Calculated properties

## Sc2HfCu (1 1 0) (P4/mmm), 8.9 Å thick
r2SCAN+SOC results
remark: doubtful: it includes the strain energy of another functional's geometry
surface formation energy: 1.39 J m-2

## SrPdSi (P213), (001) surface, 13.0 Å film
LDA results
remark: doubtful: it includes the strain energy of another functional's geometry
surface formation energy: 1.26 J m-2

## SrSn2Te3 (Immm), (100) surface, 9.1 Å film
BEEF-vdW results
remark: doubtful: it includes the strain energy of another functional's geometry
surface formation energy: 0.28 J m-2

## Cd2SnGeAs4 (I-42m), (100) surface, 5.9 Å film
HSE06 results
remark: doubtful: it includes the strain energy of another functional's geometry
surface formation energy: 0.55 J m-2

## VTa2NbC4 (11-20) (R-3m), 4.6 Å thick
r²SCAN results
surface formation energy: 3.49 J m-2

## YNi2Al2 (1 0 0) (I4/mmm), 3.9 Å thick
PBEsol results
surface formation energy: 1.75 J m-2

## Fe2PdNi6 (0 0 1) (C2/m), 14.3 Å thick
EAM (force field) results
surface formation energy: 2.06 J m-2

## Y2Sb (1 0 0) (I4/mmm), 6.6 Å thick
SevenNet-0 (machine-learned potential) results
surface formation energy: 0.62 J m-2

## Mn2Fe2Co (R-3m), (10-11) surface, 4.2 Å film
MEAM (force field) results
surface formation energy: 1.98 J m-2

## Sc6TeO12 (R-3), (11-20) surface, 9.2 Å film
HSE06 results
surface formation energy: 1.34 J m-2

## Cu7GaAl4 (0 0 1) (P-1), 12.6 Å thick
PET-OMat-S (machine-learned potential) results
surface formation energy: 0.98 J m-2

## Sc2MnRh3 (0 1 0) (Cmmm), 6.6 Å thick
PET-OMat-S (machine-learned potential) results
surface formation energy: 1.56 J m-2

## Pt2AgB (1 0 0) (P2_1/m), 11.2 Å thick
PET-OMat-S (machine-learned potential) results
surface formation energy: 1.22 J m-2

## LaIrZn (P-6m2), (11-20) surface, 4.3 Å film
GAM results
surface formation energy: 0.72 J m-2

## KLiCu2Br4 (0 0 1) (I222), 12.5 Å thick
LDA results
remark: doubtful: it includes the strain energy of another functional's geometry
surface formation energy: 0.26 J m-2

## Sc3Pt2In (1 0 1) (P4/mmm), 6.3 Å thick
vdW-DF2 results
remark: doubtful: it includes the strain energy of another functional's geometry
surface formation energy: 1.13 J m-2

## Mo2Ru4CuAl (R-3m), (11-20) surface, 8.5 Å film
HSE06 results
remark: doubtful: it includes the strain energy of another functional's geometry
surface formation energy: 2.96 J m-2

## SrBe2N2 (1 0 0) (I4/mcm), 11.2 Å thick
PBEsol results
surface formation energy: 2.27 J m-2

## CaLaPdAu (1 1 0) (F-43m), 7.6 Å thick
HSE06 results
remark: doubtful: it includes the strain energy of another functional's geometry
surface formation energy: 0.77 J m-2

## Sc6IrAg5 (Cmmm), (010) surface, 14.3 Å film
r2SCAN+D3(BJ)+SOC results
remark: doubtful: it includes the strain energy of another functional's geometry
surface formation energy: 1.50 J m-2

## Sr4Cu2Al3 (1 1 0) (C2/m), 15.5 Å thick
PET-MAD-S 1.6 (machine-learned potential) results
surface formation energy: 0.83 J m-2

## SrTe3 (P-421m), (100) surface, 7.8 Å film
r²SCAN results
surface formation energy: 0.09 J m-2

## PtPd3Ag2 (P21/m), (100) surface, 7.9 Å film
PET-OMat-S (machine-learned potential) results
surface formation energy: 1.41 J m-2

## Ta6Zn7 (10-11) (R-3m), 8.5 Å thick
MACE-MPA-0 (machine-learned potential) results
surface formation energy: 2.06 J m-2

## HfIrCoIn (F-43m), (110) surface, 9.0 Å film
HSE06 results
remark: doubtful: it includes the strain energy of another functional's geometry
surface formation energy: 1.95 J m-2

## V5Sn (1 0 0) (Cmmm), 8.7 Å thick
HSE06 results
remark: doubtful: it includes the strain energy of another functional's geometry
surface formation energy: 2.39 J m-2

## Sr2Cu (C2/m), (010) surface, 6.4 Å film
r²SCAN results
surface formation energy: 0.56 J m-2

## FePt2 (0 0 1) (I4_1/amd), 17.2 Å thick
HISS results
remark: doubtful: it includes the strain energy of another functional's geometry
surface formation energy: 2.07 J m-2

## RbO8 (C2/m), (100) surface, 10.5 Å film
r²SCAN results
remark: doubtful: it includes the strain energy of another functional's geometry
surface formation energy: 0.10 J m-2

## Mn (Pm-3n), (111) surface, 5.4 Å film
MEAM (force field) results
surface formation energy: 1.50 J m-2

## Mg2Pb3S3Se2 (11-20) (R-3m), 8.0 Å thick
PBEsol results
surface formation energy: 0.41 J m-2

## CaMg6Zn6 (10-11) (P6/mmm), 12.6 Å thick
HSE06 results
remark: doubtful: it includes the strain energy of another functional's geometry
surface formation energy: 0.85 J m-2